Task: estimate the HSE result for InSb (Pmna) (-1.5% uniaxial strain along [001]) (remark: doubtful).
Answer: E_strain 1.476 meV atom⁻¹

Task: estimate the CHGNet 0.3.0 (machine-learned potential) result for Pt5Cu7 (Cm) (+1.5% biaxial strain in the (001) plane).
Answer: E_strain 2.032 meV atom⁻¹ and ⟨σ∥⟩ (tension positive) 1.459 GPa

Q: What does PET-OMat-S (machine-learned potential) give for In₂Al₅As₄Sb₃ (R3m) ([0001] axis strained uniaxially by +1.5%)?
A: The E_strain is 1.718 meV atom⁻¹ and the uniaxial normal stress (compression negative) is 1.327 GPa.

Q: What does HSE give for ScO₂ (C2/m) (-2.4% (001) biaxial strain) (remark: doubtful: two programs disagree under PBEsol)?
A: The E_strain is 13.15 meV atom⁻¹.

Task: estimate the CHGNet 0.3.0 (machine-learned potential) result for HfNbF₆ (Fm-3m) (-1% (111) biaxial strain).
Answer: E_strain 0.190 meV atom⁻¹ and ⟨σ∥⟩ (tension positive) -0.055 GPa

Task: estimate the GGA-PBEsol result for Ca₈Co (Fm-3m) ([110] axis strained uniaxially by -0.75%).
Answer: E_strain 0.198 meV atom⁻¹ and uniaxial normal stress (compression negative) -0.243 GPa

Q: What does PET-OMat-S (machine-learned potential) give for HfTa₂Ge₂ (P4/mbm) ([110] axis strained uniaxially by -2%)?
A: The E_strain is 5.090 meV atom⁻¹ and the uniaxial normal stress (compression negative) is -4.590 GPa.

Task: estimate the GGA-PBEsol result for zircon-type LuVO₄ (I4₁/amd) ([110] axis strained uniaxially by +1%).
Answer: E_strain 0.204 meV atom⁻¹ and uniaxial normal stress (compression negative) 0.773 GPa

Task: estimate the EAM (force field) result for ε-Co (P4₁32) (-2.4% (001) biaxial strain).
Answer: E_strain 9.506 meV atom⁻¹ and ⟨σ∥⟩ (tension positive) -5.606 GPa

Task: estimate the PET-OMAD-S (machine-learned potential) result for Hf₃CdC₂ (P6₃/mmc) (+2.4% (11-20) biaxial strain).
Answer: E_strain 14.30 meV atom⁻¹ and ⟨σ∥⟩ (tension positive) 5.902 GPa

Task: estimate the GGA-PBEsol result for scheelite-type KTcO₄ (-1.6% (001) biaxial strain).
Answer: E_strain 1.468 meV atom⁻¹ and ⟨σ∥⟩ (tension positive) -0.686 GPa

Q: What does GGA-PBEsol give for TaAs₂ (C2/m) ([010] axis strained uniaxially by -1.5%)?
A: The E_strain is 2.614 meV atom⁻¹ and the uniaxial normal stress (compression negative) is -3.129 GPa.

Q: What does PET-OMat-S (machine-learned potential) give for BaMoF6 (R-3) (+1.12% shear strain between [11-20] and [0001])?
A: The E_strain is 0.043 meV atom⁻¹ and the shear stress τ is 0.371 GPa.

Task: estimate the GGA-PBEsol result for Bi₂InS₄I (C2/m) (+1.5% (001) biaxial strain).
Answer: E_strain 2.779 meV atom⁻¹ and ⟨σ∥⟩ (tension positive) 1.137 GPa

Task: estimate the GAM result for WO₃ (P4/nmm) (shear strain of +2.25% between the [001] and [100] directions).
Answer: E_strain 0.926 meV atom⁻¹ and shear stress τ 0.929 GPa

Q: What does LAK give for Li₂SnGeS₄ (Cm) (-1.5% (100) biaxial strain)?
A: The E_strain is 2.905 meV atom⁻¹ and the ⟨σ∥⟩ (tension positive) is -1.334 GPa.